First-principles data

When AuIn₂ScO₆ (space group P-1, no. 2) is calculated with SOGGA11 (remark: doubtful: it includes the strain energy of another functional's geometry), the energy of mixing from Sc3AuO6 and In3AuO6 in the P-1 structure is 18.58 meV/atom.